| Formula | Space group | Theory | Result |
|---|---|---|---|
| BeZn₂S₃ | #44 | LDA | direction-averaged hole mass mh (harmonic mean) 0.441 mₑ |
| CaLuNO | Pmma | r²SCAN-L | direction-averaged hole mass mh (harmonic mean) 0.534 mₑ |
| Hf2PtNiGe2 | P-4m2 | r2SCAN | direction-averaged hole mass mh (harmonic mean) 0.399 mₑ |
| In2GaAlSb2As2 | P1 | r2SCAN | direction-averaged hole mass mh (harmonic mean) 0.093 mₑ; maximum zone-centre phonon frequency ω_max of the modelled cell 338.1 1/cm; mixing energy relative to In₂GaAlAs₄ and In₂GaAlSb₄ in the I4̄ structure 15.02 meV per atom |